Computed values

Compound & Symmetry & System & Method & Remark & ΔE_sub [eV] \\
\hline
HgSn2Pb3Se6 & P-1 & gold substituting for lead (AuPb) (site 2 of 2), 1 out of 9 & DFT-r2SCAN & doubtful: this method may have relaxed the cell to another structure than the given one & 1.41 \\
In7As2Sb5 & P1 & Cd substituting for In (site 1 of 7), 1 in 14 & SCAN+rVV10 & doubtful: it includes the strain energy of another functional's geometry & 0.58 \\
Cs2ThCl6 & Fm-3m & K substituting for Cs, 1 in 8 & OFR2 & doubtful: it includes the strain energy of another functional's geometry & 0.56 \\
AlGaCu2O4 & P-3m1 & silicon substituting for gallium (SiGa), 1 out of 4 & DFT-PBEsol & - & -0.48 \\
TaTi3CrC5 & R3m & niobium substituting for titanium (NbTi) (site 3 of 3), 1 out of 12 & DFT-r2SCAN & - & 0.36 \\
VTi2WC4 & P-1 & zirconium substituting for tungsten (Zr_W), 1 out of 4 & DFT-r2SCAN & - & -1.07 \\
SnSrLi2Se4 & I-42m & magnesium substituting for lithium (MgLi), 1 out of 8 & DFT-PBEsol & - & 0.96 \\
Pt4S4Se3Te & Pm & Bi substituting for S (site 3 of 4), 1 in 8 & rVV10 & - & 0.60 \\
B2 RuAl & Pm-3m & Lu substituting for Ru, 1 in 16 & DFT-r2SCAN & - & 1.01 \\
half-Heusler PtTiGe & F-43m & tantalum substituting for titanium (TaTi), 1 out of 8 & MACE-MPA-0 (machine-learned potential) & - & 1.50 \\
MgBeSe2 & Cm & As substituting for Se (next to 1 Be), 1 in 24 & DFT-HSE06 & - & 2.71 \\
magnesium indium selenide & I-4 & iodine substituting for selenium (ISe), 1 out of 20 & PET-OMat-S (machine-learned potential) & - & 0.33 \\